Calculated properties

## RbTlPdF₃Br (No. 6)
r2SCAN+SOC results
energy of mixing from Rb2PdF3Br and Tl2PdF3Br in the Amm2 structure: -0.355 meV/atom